formula; space group; case; functional; remark; PAW-sphere p spin population of the atom [electrons]
baddeleyite (ZrO2); -; Ag_Zr, charge +2, spin 1/2, about C1 symmetry, nucleus: O with 1 Ag at 2.10 Å and 3 Zr at 2.24 to 2.57 Å, 2.57 Å from the atom with the most spin; DFT-HSE06; a lower, rearranged state exists; 0.068
monoclinic HfO2; P21/c; Si_Hf–W_Hf pair, charge -2, spin 1, about C1 symmetry, nucleus: O with 3 Hf at 2.04 to 2.15 Å, 2.76 Å from the atom with the most spin; DFT-HSE06; may be spin-contaminated; 0.021